Relaxed structures from a DFT study of V on Si's site at the C core of the Frank partial of vacancy type in SiC (P63mc)

They can include metastable forms and reference structures, such as a clean host or a free molecule. Learned potentials proposed many of the starting structures, and made any amorphous part.

The defect in the dipole's cell (C360Si359V, charge -1, net moment 2 μB), relaxed in r2SCAN:
720
Lattice="15.9459 -19.0004 0.0069 16.0182 19.0004 0.1043 0 0 12.3107" pbc="T T T"
C 15.936 -9.072 0.031
Si 19.472 -8.43 0.05
C 14.197 -6.489 0.049
C 21.251 -8.987 0.053
C 19.48 -6.542 0.071
Si 15.981 -5.928 0.067
Si 21.235 -5.862 0.075
C 16.03 -4.058 0.102
C 21.252 -3.996 0.094
C 10.714 -3.719 0.062
Si 17.793 -3.436 0.109
Si 12.547 -3.337 0.099
C 17.871 -1.563 0.148
C 8.987 2.879 0.117
Si 10.726 3.746 0.15
Si 21.247 3.99 0.146
C 10.691 5.61 0.115
Si 7.117 5.761 0.068
C 21.275 5.85 0.106
C 16.009 5.929 0.122
Si 12.455 6.375 0.117
Si 17.769 6.571 0.115
C 7.126 7.67 0.064
C 12.469 8.255 0.096
C 17.768 8.462 0.091
Si 10.66 8.685 0.086
Si 15.991 9.078 0.09
C 10.664 10.567 0.065
C 12.687 -1.51 0.182
Si 10.97 -0.867 0.22
Si 16.129 -0.934 0.158
Si 21.357 -0.913 0.15
C 16.12 0.931 0.189
Si 14.381 1.549 0.202
Si 19.536 1.551 0.22
C 14.291 3.41 0.158
C 19.491 3.422 0.155
Si 16.028 4.056 0.15
C 11.008 0.921 0.284
C 21.273 0.917 0.303
Si 9.157 1.018 0.351
V 6.549 0.288 1.15
C 25.257 0.461 1.346
C 8.001 -3.346 1.406
Si 4.46 -2.281 1.429
C 4.441 -0.386 1.384
Si 0.793 0.321 1.431
C 16.784 -16.752 1.475
C 18.619 -14.193 1.526
C 13.233 -14.038 1.503
Si 15.034 -13.489 1.516
C 15.042 -11.57 1.544
C 9.73 -11.102 1.519
Si 13.287 -10.824 1.537
C 7.945 -8.393 1.502
Si 11.514 -8.151 1.539
C 6.164 -5.683 1.48
Si 7.971 -5.236 1.463
C 2.624 -2.915 1.45
Si 24.227 -1.103 1.539
C 30.888 -0.307 1.541
Si 27.185 0.53 1.48
C 6.368 2.467 1.516
Si 2.674 2.877 1.48
Si 20.408 -13.502 1.554
C 20.4 -11.571 1.577
Si 18.607 -10.99 1.564
C 18.597 -9.09 1.582
C 13.267 -8.932 1.555
C 23.925 -8.739 1.602
Si 16.829 -8.454 1.577
Si 22.118 -8.3 1.597
C 16.844 -6.565 1.603
C 22.117 -6.432 1.611
C 11.521 -6.271 1.556
Si 18.609 -5.934 1.613
Si 13.339 -5.833 1.589
Si 23.866 -5.708 1.601
C 18.646 -4.061 1.641
C 13.398 -3.984 1.634
C 23.843 -3.888 1.598
Si 15.18 -3.417 1.646
Si 20.395 -3.402 1.641
Si 9.81 -3.025 1.6
Si 25.497 -2.975 1.593
C 29.108 -2.934 1.568
C 27.365 2.52 1.564
Si 29.189 3.025 1.578
Si 8.026 3.355 1.631
Si 23.877 3.799 1.577
C 8.046 5.259 1.619
C 23.932 5.645 1.589
Si 25.754 6.002 1.602
Si 9.778 6.111 1.645
Si 20.413 6.508 1.643
C 9.8 7.994 1.628
Si 7.982 8.381 1.606
C 15.123 8.422 1.634
C 20.417 8.389 1.622
Si 23.993 8.721 1.609
Si 13.329 8.942 1.63
Si 18.654 9.077 1.625
C 13.319 10.842 1.608
C 18.641 10.974 1.607
Si 11.511 11.3 1.602
Si 22.201 11.413 1.603
Si 16.857 11.633 1.605
C 11.496 13.216 1.59
C 16.838 13.55 1.585
Si 13.218 14.089 1.582
Si 18.637 14.175 1.579
Si 14.973 16.755 1.557
C 15.273 -1.552 1.694
C 20.489 -1.542 1.683
Si 13.542 -0.915 1.716
Si 18.729 -0.936 1.692
C 13.554 0.927 1.747
C 18.693 0.929 1.749
Si 16.954 1.562 1.727
C 11.676 3.323 1.7
C 16.894 3.439 1.692
C 22.091 3.359 1.689
Si 13.404 3.989 1.692
Si 18.639 4.055 1.689
C 13.371 5.842 1.661
C 18.64 5.931 1.657
Si 15.123 6.536 1.657
C 9.924 -1.189 1.775
Si 11.807 1.506 1.792
Si 22.166 1.514 1.88
C 8.697 -0.112 2.054
C 7.317 -0.657 2.677
Si 24.477 1.275 2.832
Si 7.183 -2.551 2.913
Si 3.568 0.294 2.908
C 14.04 -16.692 3.008
Si 15.877 -16.099 3.018
Si 12.383 -13.299 3.046
Si 8.847 -7.855 3.041
C 8.834 -5.962 3.022
Si 5.31 -4.951 3.011
C 5.343 -3.021 2.977
C 1.702 -0.325 2.969
C 28.056 -0.27 3.042
C 3.591 2.243 3.009
Si 5.411 2.952 3.028
C 15.914 -14.171 3.051
Si 17.716 -13.554 3.067
C 17.717 -11.632 3.097
C 12.384 -11.386 3.071
Si 15.944 -10.969 3.089
Si 21.262 -10.876 3.126
Si 10.638 -10.572 3.061
C 15.935 -9.072 3.109
C 21.251 -8.987 3.132
C 10.601 -8.683 3.071
Si 14.179 -8.367 3.101
Si 19.472 -8.43 3.127
Si 24.799 -8.037 3.142
C 14.197 -6.489 3.126
C 19.48 -6.542 3.149
C 24.8 -6.166 3.139
Si 15.981 -5.928 3.144
Si 10.66 -5.576 3.093
Si 26.521 -5.267 3.136
C 10.709 -3.713 3.139
Si 22.99 -3.315 3.136
C 26.492 -3.337 3.129
Si 28.158 -2.333 3.102
C 23.154 -1.418 3.111
Si 29.961 0.355 3.076
C 24.697 3.092 3.095
Si 26.544 3.323 3.113
C 5.374 4.915 3.099
C 26.601 5.245 3.137
Si 7.116 5.763 3.146
Si 23.074 6.328 3.14
C 7.126 7.67 3.145
C 23.076 8.201 3.146
C 10.664 10.568 3.144
C 21.303 10.841 3.145
C 15.974 10.98 3.148
Si 14.175 11.553 3.143
Si 19.537 11.585 3.143
C 14.146 13.493 3.124
C 19.525 13.5 3.122
Si 15.929 14.188 3.119
C 15.899 16.115 3.099
Si 17.728 16.752 3.086
Si 21.235 -5.862 3.153
C 16.031 -4.058 3.179
C 21.252 -3.996 3.172
Si 17.793 -3.436 3.186
Si 12.544 -3.338 3.175
C 17.871 -1.563 3.225
Si 16.129 -0.934 3.233
Si 21.357 -0.913 3.228
C 8.989 2.878 3.19
C 14.291 3.41 3.235
C 19.491 3.422 3.232
Si 10.727 3.749 3.226
Si 21.247 3.99 3.224
Si 16.029 4.056 3.227
C 10.69 5.611 3.192
C 21.275 5.85 3.184
C 16.009 5.93 3.2
Si 12.456 6.375 3.195
Si 17.769 6.571 3.192
C 12.469 8.255 3.174
C 17.768 8.462 3.169
Si 10.66 8.686 3.164
Si 21.32 8.954 3.157
Si 15.991 9.078 3.169
C 12.677 -1.511 3.253
Si 10.959 -0.874 3.293
C 16.119 0.931 3.265
Si 14.38 1.55 3.275
Si 19.537 1.552 3.297
C 11.022 0.914 3.353
C 21.274 0.917 3.38
Si 9.198 1.03 3.45
Si 6.328 0.22 4.279
C 4.478 -0.363 4.435
C 25.257 0.461 4.424
Si 7.971 -5.239 4.546
C 8.001 -3.347 4.495
C 2.625 -2.905 4.526
Si 4.457 -2.309 4.498
Si 0.786 0.322 4.508
Si 2.671 2.877 4.549
C 16.782 -16.752 4.553
C 18.617 -14.195 4.605
C 13.233 -14.039 4.58
Si 15.033 -13.489 4.594
Si 20.403 -13.499 4.635
C 15.042 -11.57 4.622
C 9.73 -11.102 4.596
Si 18.606 -10.99 4.644
Si 13.287 -10.824 4.615
C 13.267 -8.932 4.632
C 7.945 -8.393 4.58
Si 11.514 -8.15 4.616
C 11.522 -6.269 4.632
C 6.164 -5.684 4.557
C 29.108 -2.934 4.646
Si 24.227 -1.103 4.617
C 30.886 -0.307 4.621
Si 27.185 0.53 4.558
C 6.344 2.3 4.56
C 27.365 2.52 4.642
Si 14.972 16.755 4.635
C 20.397 -11.571 4.66
C 18.597 -9.09 4.66
C 23.925 -8.741 4.681
Si 16.829 -8.454 4.655
Si 22.118 -8.301 4.675
C 16.844 -6.565 4.68
C 22.117 -6.432 4.689
Si 18.609 -5.934 4.691
Si 13.339 -5.833 4.666
Si 23.866 -5.708 4.679
C 18.646 -4.061 4.718
C 13.398 -3.984 4.709
C 23.843 -3.888 4.676
Si 15.18 -3.417 4.723
Si 20.395 -3.402 4.719
Si 9.812 -3.018 4.682
Si 25.497 -2.975 4.671
Si 29.189 3.025 4.655
Si 8.033 3.31 4.705
Si 23.876 3.799 4.655
C 8.029 5.226 4.696
C 23.932 5.645 4.667
C 13.371 5.841 4.739
C 18.64 5.931 4.735
Si 25.754 6.001 4.68
Si 9.775 6.099 4.722
Si 15.123 6.536 4.735
Si 20.413 6.508 4.721
C 9.797 7.986 4.705
Si 7.981 8.38 4.685
C 15.123 8.422 4.712
C 20.416 8.389 4.7
Si 23.993 8.72 4.687
Si 13.329 8.942 4.709
Si 18.654 9.077 4.704
C 13.319 10.842 4.686
C 18.641 10.974 4.686
Si 11.511 11.3 4.681
Si 22.201 11.412 4.681
Si 16.858 11.633 4.683
C 11.496 13.216 4.668
C 16.84 13.554 4.663
Si 13.218 14.089 4.66
Si 18.639 14.174 4.655
C 15.272 -1.553 4.768
C 20.489 -1.542 4.76
Si 13.541 -0.916 4.789
Si 18.73 -0.936 4.768
C 13.559 0.926 4.822
C 18.693 0.928 4.825
Si 16.954 1.562 4.803
C 11.677 3.32 4.775
C 16.894 3.439 4.77
C 22.091 3.359 4.767
Si 13.406 3.988 4.769
Si 18.639 4.055 4.766
C 9.94 -1.183 4.867
Si 11.815 1.504 4.867
Si 22.165 1.514 4.958
C 8.757 -0.066 5.111
C 7.276 -0.555 5.673
Si 24.477 1.275 5.91
Si 7.182 -2.513 5.976
C 1.714 -0.325 6.04
Si 3.565 0.303 6.001
C 14.04 -16.692 6.086
Si 15.877 -16.099 6.096
C 15.913 -14.172 6.129
Si 17.714 -13.556 6.145
Si 12.383 -13.299 6.124
C 12.384 -11.386 6.149
Si 10.637 -10.572 6.138
C 10.602 -8.683 6.148
Si 8.848 -7.856 6.12
C 8.836 -5.961 6.1
Si 5.315 -4.948 6.088
C 5.347 -3.007 6.051
C 28.056 -0.27 6.121
C 3.586 2.238 6.085
Si 5.405 2.911 6.108
C 17.716 -11.634 6.175
Si 15.943 -10.97 6.167
Si 21.263 -10.878 6.204
C 15.936 -9.073 6.187
C 21.253 -8.989 6.21
Si 14.179 -8.367 6.178
Si 19.473 -8.431 6.205
Si 24.799 -8.038 6.22
C 14.198 -6.489 6.202
C 19.481 -6.542 6.227
C 24.8 -6.166 6.217
Si 15.982 -5.929 6.221
Si 21.235 -5.863 6.23
Si 10.662 -5.576 6.17
Si 26.522 -5.267 6.213
C 21.252 -3.996 6.25
C 10.713 -3.713 6.216
Si 22.99 -3.315 6.214
C 26.492 -3.337 6.207
Si 28.158 -2.333 6.18
C 23.153 -1.418 6.188
Si 29.96 0.355 6.155
C 24.697 3.092 6.173
Si 26.544 3.324 6.191
C 5.381 4.88 6.163
C 26.601 5.245 6.215
Si 7.116 5.749 6.223
Si 23.073 6.328 6.217
C 7.126 7.66 6.222
C 23.075 8.2 6.224
C 17.768 8.462 6.247
Si 10.659 8.682 6.242
Si 21.32 8.955 6.235
Si 15.991 9.078 6.247
C 10.663 10.565 6.222
C 21.303 10.843 6.223
C 15.974 10.981 6.226
Si 14.175 11.553 6.221
Si 19.538 11.587 6.22
C 14.147 13.494 6.202
C 19.529 13.505 6.2
Si 15.93 14.189 6.198
C 15.902 16.117 6.177
Si 17.73 16.751 6.166
C 16.032 -4.058 6.255
Si 17.794 -3.436 6.263
Si 12.549 -3.338 6.252
C 17.872 -1.563 6.301
C 12.691 -1.513 6.332
Si 16.131 -0.935 6.308
Si 21.357 -0.913 6.305
C 16.122 0.93 6.341
C 8.987 2.867 6.272
C 14.292 3.409 6.312
C 19.491 3.421 6.31
Si 10.73 3.744 6.303
Si 21.247 3.989 6.301
Si 16.029 4.056 6.305
C 10.688 5.606 6.269
C 21.274 5.849 6.262
C 16.009 5.929 6.277
Si 12.455 6.374 6.273
Si 17.769 6.571 6.27
C 12.468 8.254 6.252
Si 10.978 -0.872 6.374
C 11.042 0.917 6.434
Si 14.384 1.549 6.352
Si 19.536 1.551 6.375
C 21.273 0.917 6.458
Si 9.22 1.023 6.538
Si 6.352 0.231 7.368
C 4.491 -0.357 7.509
C 25.256 0.461 7.502
C 16.784 -16.753 7.631
C 6.168 -5.678 7.634
Si 7.974 -5.227 7.618
C 8.004 -3.323 7.561
C 2.63 -2.902 7.604
Si 4.463 -2.305 7.58
Si 0.793 0.323 7.588
Si 27.184 0.53 7.636
C 6.348 2.29 7.641
Si 2.669 2.876 7.633
C 18.618 -14.199 7.681
C 13.233 -14.038 7.658
Si 15.033 -13.49 7.672
Si 20.408 -13.517 7.709
C 15.042 -11.57 7.7
C 20.401 -11.583 7.733
C 9.73 -11.102 7.674
Si 18.608 -10.995 7.72
Si 13.287 -10.824 7.692
C 18.598 -9.093 7.738
C 13.267 -8.932 7.71
Si 16.83 -8.456 7.733
C 7.944 -8.394 7.657
Si 11.516 -8.151 7.693
C 11.524 -6.271 7.707
Si 13.341 -5.834 7.743
Si 25.497 -2.975 7.748
C 29.109 -2.933 7.724
Si 24.227 -1.102 7.695
C 30.891 -0.306 7.697
C 27.365 2.52 7.72
Si 29.189 3.025 7.734
Si 23.876 3.799 7.733
C 23.932 5.645 7.744
C 11.496 13.215 7.745
C 16.842 13.556 7.74
Si 13.218 14.089 7.738
Si 18.642 14.176 7.735
Si 14.974 16.755 7.713
C 23.925 -8.743 7.757
Si 22.119 -8.301 7.753
C 16.844 -6.566 7.758
C 22.118 -6.432 7.766
Si 18.609 -5.934 7.769
Si 23.866 -5.708 7.757
C 18.645 -4.061 7.796
C 13.403 -3.986 7.785
C 23.843 -3.888 7.754
Si 15.184 -3.418 7.799
Si 20.395 -3.402 7.797
Si 9.821 -3.016 7.758
C 15.282 -1.554 7.845
C 20.488 -1.542 7.838
Si 18.728 -0.936 7.846
Si 8.036 3.306 7.787
C 16.893 3.438 7.848
C 22.091 3.359 7.845
Si 13.407 3.989 7.847
Si 18.639 4.055 7.844
C 8.029 5.221 7.775
C 13.371 5.841 7.816
C 18.639 5.93 7.813
Si 25.754 6.001 7.757
Si 9.775 6.096 7.801
Si 15.124 6.536 7.812
Si 20.413 6.508 7.799
C 9.796 7.983 7.783
Si 7.981 8.376 7.762
C 15.123 8.422 7.79
C 20.416 8.389 7.778
Si 23.993 8.72 7.764
Si 13.328 8.941 7.786
Si 18.655 9.078 7.781
C 13.319 10.842 7.764
C 18.642 10.975 7.763
Si 11.511 11.299 7.758
Si 22.203 11.414 7.759
Si 16.859 11.634 7.76
C 9.96 -1.184 7.942
Si 13.555 -0.917 7.866
C 13.57 0.926 7.901
C 18.692 0.928 7.904
Si 11.829 1.506 7.947
Si 16.953 1.562 7.882
C 11.678 3.321 7.854
Si 22.165 1.514 8.036
C 8.772 -0.075 8.175
C 7.297 -0.563 8.732
Si 24.477 1.275 8.988
C 5.353 -3.003 9.129
Si 7.192 -2.509 9.06
C 1.721 -0.324 9.117
Si 3.576 0.303 9.091
C 14.041 -16.692 9.164
Si 15.878 -16.099 9.176
C 15.914 -14.172 9.206
Si 17.715 -13.557 9.224
Si 12.383 -13.299 9.201
C 12.384 -11.386 9.227
Si 15.943 -10.97 9.244
Si 10.638 -10.572 9.216
C 10.602 -8.683 9.225
Si 8.849 -7.856 9.194
C 8.839 -5.962 9.171
Si 10.665 -5.579 9.245
Si 5.318 -4.945 9.167
C 28.057 -0.27 9.197
Si 29.962 0.355 9.232
C 3.59 2.237 9.166
Si 5.409 2.903 9.2
C 5.383 4.876 9.242
Si 17.733 16.752 9.248
C 17.716 -11.635 9.251
Si 21.264 -10.879 9.278
C 15.936 -9.073 9.264
C 21.253 -8.989 9.285
Si 14.179 -8.367 9.256
Si 19.473 -8.431 9.283
Si 24.799 -8.038 9.297
C 14.197 -6.489 9.281
C 19.481 -6.542 9.304
C 24.8 -6.166 9.294
Si 15.982 -5.929 9.3
Si 21.235 -5.863 9.308
Si 26.522 -5.266 9.291
C 16.031 -4.058 9.335
C 21.252 -3.996 9.327
C 10.721 -3.719 9.287
Si 17.793 -3.436 9.341
Si 12.555 -3.34 9.328
Si 22.99 -3.314 9.292
C 26.492 -3.336 9.284
Si 28.159 -2.333 9.257
C 23.153 -1.418 9.266
C 24.697 3.092 9.25
Si 26.544 3.324 9.268
C 26.601 5.246 9.292
C 10.688 5.604 9.347
Si 7.117 5.749 9.301
C 21.274 5.849 9.339
Si 23.073 6.328 9.295
Si 17.769 6.571 9.348
C 7.126 7.66 9.298
C 23.076 8.201 9.302
C 12.468 8.253 9.329
C 17.768 8.463 9.324
Si 10.659 8.682 9.319
Si 21.321 8.956 9.312
Si 15.991 9.079 9.324
C 10.663 10.565 9.299
C 21.304 10.844 9.3
C 15.975 10.981 9.303
Si 14.175 11.553 9.299
Si 19.54 11.588 9.298
C 14.148 13.495 9.279
C 19.531 13.507 9.278
Si 15.931 14.19 9.276
C 15.904 16.118 9.255
C 17.872 -1.563 9.381
C 12.709 -1.516 9.404
Si 11.003 -0.874 9.444
Si 16.13 -0.935 9.39
Si 21.356 -0.913 9.383
C 16.121 0.93 9.422
Si 14.382 1.549 9.435
C 8.988 2.86 9.353
C 14.291 3.409 9.391
C 19.49 3.421 9.388
Si 10.73 3.743 9.383
Si 21.247 3.989 9.379
Si 16.029 4.055 9.383
C 16.009 5.929 9.355
Si 12.455 6.373 9.35
C 11.052 0.916 9.507
C 21.273 0.916 9.536
Si 19.535 1.551 9.453
Si 9.233 1.014 9.606
Si 6.369 0.202 10.471
C 8.019 -3.348 10.631
C 4.502 -0.361 10.595
C 25.257 0.461 10.579
C 16.786 -16.752 10.709
C 13.233 -14.038 10.736
Si 15.034 -13.489 10.749
C 7.946 -8.392 10.734
C 6.169 -5.678 10.712
Si 7.979 -5.236 10.692
C 2.632 -2.901 10.683
Si 4.469 -2.304 10.664
Si 0.794 0.322 10.668
Si 27.185 0.53 10.714
C 6.354 2.292 10.739
Si 2.675 2.874 10.719
C 18.619 -14.197 10.758
Si 20.406 -13.505 10.784
C 15.042 -11.57 10.777
C 20.398 -11.574 10.805
C 9.73 -11.102 10.751
Si 18.607 -10.991 10.796
Si 13.287 -10.824 10.77
C 18.597 -9.09 10.815
C 13.267 -8.932 10.787
C 23.925 -8.741 10.834
Si 16.829 -8.455 10.81
Si 22.118 -8.301 10.83
Si 11.515 -8.151 10.771
C 16.844 -6.565 10.836
C 22.118 -6.432 10.843
C 11.523 -6.271 10.787
Si 18.609 -5.934 10.846
Si 13.34 -5.833 10.822
Si 23.866 -5.708 10.834
C 23.843 -3.888 10.831
Si 9.833 -3.027 10.828
Si 25.497 -2.975 10.826
C 29.109 -2.933 10.801
Si 24.227 -1.103 10.773
C 30.89 -0.306 10.773
C 27.365 2.52 10.797
Si 29.189 3.025 10.811
Si 23.876 3.799 10.81
C 23.932 5.645 10.822
Si 25.754 6.002 10.835
Si 7.981 8.379 10.838
Si 23.994 8.721 10.842
C 13.319 10.842 10.841
C 18.642 10.975 10.841
Si 11.511 11.3 10.835
Si 22.203 11.415 10.837
Si 16.859 11.635 10.838
C 11.496 13.216 10.823
C 16.843 13.556 10.818
Si 13.218 14.089 10.815
Si 18.643 14.177 10.814
Si 14.974 16.756 10.791
C 18.645 -4.061 10.874
C 13.4 -3.984 10.867
Si 15.181 -3.417 10.879
Si 20.395 -3.402 10.875
C 15.277 -1.553 10.927
C 20.489 -1.542 10.916
Si 18.729 -0.936 10.925
Si 8.034 3.31 10.87
C 11.677 3.321 10.934
C 16.893 3.438 10.926
C 22.091 3.359 10.922
Si 13.405 3.988 10.925
Si 18.639 4.055 10.922
C 8.029 5.226 10.851
C 13.371 5.841 10.894
C 18.64 5.931 10.89
Si 9.775 6.098 10.879
Si 15.123 6.535 10.89
Si 20.413 6.508 10.876
C 9.797 7.985 10.861
C 15.123 8.422 10.867
C 20.417 8.389 10.855
Si 13.329 8.941 10.863
Si 18.655 9.078 10.859
C 10.001 -1.201 10.996
Si 13.547 -0.917 10.951
C 13.559 0.925 10.985
C 18.692 0.928 10.982
Si 11.814 1.504 11.034
Si 16.954 1.562 10.961
Si 22.165 1.514 11.113
C 8.813 -0.13 11.215
C 7.396 -0.651 11.721
Si 7.198 -2.519 12.116
Si 24.477 1.275 12.065
C 14.041 -16.692 12.241
Si 5.317 -4.941 12.245
C 5.355 -3.004 12.207
C 1.713 -0.324 12.191
Si 3.593 0.296 12.195
C 3.597 2.243 12.249
Si 15.879 -16.1 12.253
C 15.915 -14.172 12.284
Si 17.717 -13.555 12.301
Si 12.383 -13.299 12.279
C 17.718 -11.632 12.329
C 12.384 -11.386 12.304
Si 15.944 -10.969 12.322
Si 10.638 -10.572 12.294
C 10.602 -8.683 12.303
Si 14.179 -8.367 12.334
Si 8.848 -7.856 12.274
C 8.836 -5.963 12.252
Si 10.662 -5.579 12.326
Si 28.158 -2.333 12.335
C 23.154 -1.418 12.344
C 28.057 -0.27 12.275
Si 29.962 0.355 12.309
Si 5.417 2.937 12.298
C 24.697 3.092 12.328
Si 26.544 3.324 12.346
C 5.376 4.909 12.31
C 15.902 16.116 12.332
Si 17.733 16.753 12.327
Si 21.263 -10.877 12.355
Si 24.799 -8.037 12.374
C 24.8 -6.166 12.372
Si 26.522 -5.266 12.368
Si 22.99 -3.315 12.369
C 26.492 -3.337 12.362
C 26.601 5.246 12.37
Si 23.074 6.328 12.373
C 23.076 8.201 12.379
Si 21.321 8.955 12.389
C 21.304 10.843 12.377
C 15.974 10.98 12.38
Si 14.175 11.553 12.376
Si 19.539 11.589 12.376
C 14.147 13.494 12.357
C 19.531 13.505 12.356
Si 15.93 14.189 12.354
